| crystal | symmetry | case | theory | result |
|---|---|---|---|---|
| Ba6ZrO8 | Fm-3m | - | DFT (PBEsol) | static dielectric constant 26.8 |
| MgFeF6 | R-3 | +1.6% biaxial strain in the (0001) plane | HSE06 hybrid DFT | magnetic moment 0.50 μB/atom |